r²SCAN gives Sn3Si4 [R-3m] a lowest q = 0 optical phonon frequency ν_opt (minus sign if imaginary) of 34.07 cm-1, a direction-averaged lattice contribution to the thermal conductivity at room temperature of 39.83 W m⁻¹ K⁻¹, a phonon thermal conductivity κ_ph in the plane normal to c at room temperature of 45.46 W m⁻¹ K⁻¹, a lattice thermal conductivity in the c direction at room temperature of 28.55 W m⁻¹ K⁻¹ and an average lattice thermal conductivity of the isotopically pure crystal at room temperature of 45.68 W m⁻¹ K⁻¹.
LDA predicts that CdI2-type ZrTe₂ (+3% [11̄00] uniaxial strain) has a lowest q = 0 optical phonon frequency ν_opt (minus sign if imaginary) of 103.2 cm-1.
r²SCAN gives ZrTi₂Pt₃Si₃ [P3m1] a lowest q = 0 optical phonon frequency ν_opt (minus sign if imaginary) of 75.58 cm-1.
PET-MAD-S 1.6 (machine-learned potential) predicts that SrAlLaIn [P4mm] has a lowest q = 0 optical phonon frequency ν_opt (minus sign if imaginary) of 81.18 cm-1.
PBEsol gives Na₂HgBr₂I₂ [P1] (at the lattice parameters of Ag₂HgBr₂I₂) a lowest q = 0 optical phonon frequency ν_opt (minus sign if imaginary) of 25.94 cm-1.
N12 gives Mn₂CoAl [F4̄3m] (+3% equibiaxial strain in (110)) (remark: doubtful) a lowest q = 0 optical phonon frequency ν_opt (minus sign if imaginary) of 255.3 cm-1.
r²SCAN predicts that Ca₂NCl [P6₃/mmc] has a lowest q = 0 optical phonon frequency ν_opt (minus sign if imaginary) of 66.93 cm-1, a direction-averaged lattice contribution to the thermal conductivity at room temperature of 7.479 W m⁻¹ K⁻¹, a phonon thermal conductivity κ_ph in the plane normal to c at room temperature of 9.234 W m⁻¹ K⁻¹, a lattice thermal conductivity in the c direction at room temperature of 3.970 W m⁻¹ K⁻¹ and an average lattice thermal conductivity of the isotopically pure crystal at room temperature of 7.803 W m⁻¹ K⁻¹.
r2SCAN+D3(BJ)-ATM predicts that MgAgCl₃ [R3̄] has a lowest q = 0 optical phonon frequency ν_opt (minus sign if imaginary) of 39.45 cm-1, an ε_∞ (isotropic average) of 3.288, a n_avg (long-wavelength limit, mean over directions) of 1.813 and a double refraction (n_e − n_o) of -0.011.